| Formula | Space group | System | Theory | Remark | Result |
|---|---|---|---|---|---|
| In2Te | P-3m1 | (0001) face, 16.6 Å thick | r²SCAN+SOC | - | surface energy γ 0.31 J/m² |
| Li2VF6 | P4_2/mnm | zinc atom occupying a lithium lattice site, site fraction 1/8 | DFT (PBEsol) | - | energy of substitution 2.08 eV |
| GaAl4N5 | I-4 | - | DFT (PBEsol) | - | elastic stiffness constant C33 284.7 GPa; elastic stiffness constant C44 173.8 GPa; ν_VRH 0.255; Vickers hardness (empirical model) 17.56 GPa; polycrystalline P-wave velocity 9.578 km/s; transverse acoustic velocity vT in polycrystalline form 5.489 km/s |
| Tb3Mn3Ga2Si | P31m | aluminum atom occupying a gallium lattice site, site fraction 1/6 | DFT (PBEsol) | - | density of electronic states g(E) within roughly 0.4 eV on either side of the Fermi level 2.853 states/eV per atom; electron spin polarization in an energy window around EF -76.29 %; total spin moment per cell 75.76 μB; largest on-site spin moment 5.926 μB |
| Mn2Fe5 | P-1 | - | MEAM (force field) | - | GH 78.70 GPa; polycrystalline Young's modulus (Hill) 202.0 GPa; ν_VRH 0.283; polycrystalline P-wave velocity 5.791 km/s; transverse acoustic velocity vT in polycrystalline form 3.185 km/s; Debye temperature derived from elastic moduli 463.0 K |
| Sc4HfN4 | R-3m | (10-11) face, 5.5 Å thick | HSE03 | - | density of electronic states g(E) within roughly 0.2 eV on either side of the Fermi level 0.585 states/eV per atom |
| HfZrGe2O8 | Pm | neutral Zr-on-Hf antisite, 48-atom cell, from the pure elements | HSE06 hybrid DFT | doubtful: two programs disagree under PBEsol | defect formation energy 0.21 eV |
| BeCu2I4 | I-42m | - | DFT (PBEsol) | - | direction-averaged hole mass mh (harmonic mean) 0.584 m₀; GH 14.74 GPa; polycrystalline Young's modulus (Hill) 37.55 GPa; elastic stiffness constant C11 39.81 GPa; elastic stiffness constant C12 17.30 GPa |
| Y4CuIn | P2_1/m | (1 1 0) face, 8.3 Å thick | N12 | - | density of electronic states g(E) within roughly 0.2 eV on either side of the Fermi level 1.118 states/eV per atom |
| Bi2SSe2 | Pnma | (001) surface, 11.2 Å film | r2SCAN meta-GGA | - | conduction band minimum below the vacuum level 4.19 eV |
| Cd2HgS2Se | Imm2 | arsenic atom occupying a selenium lattice site, site fraction 1/5 | DFT (PBEsol) | - | energy of substitution 1.74 eV |
| SrPtAgGa2 | P4/nmm | (1 0 0) face, 8.8 Å thick | r2SCAN meta-GGA | - | surface energy γ 0.96 J/m² |
| V5Ir | Cmmm | - | DFT (PBEsol) | - | minimum optical phonon frequency ω_min at the Γ point (imaginary modes negative) 145.6 cm⁻¹ |
| Co5Pt4Ni4 | I4/m | - | r2SCAN meta-GGA | - | formation energy per atom -0.10 eV atom⁻¹ |
| Zr4AlN2 | Cmcm | - | DFT-LDA | doubtful: it includes the strain energy of another functional's geometry | formation energy per atom -1.41 eV atom⁻¹ |
| ZnInAlTe4 | I-4 | - | HSE06 hybrid DFT | - | calculated largest Eg near the Fermi energy 1.926 eV; calculated energy separation between the highest filled and lowest empty states 1.926 eV |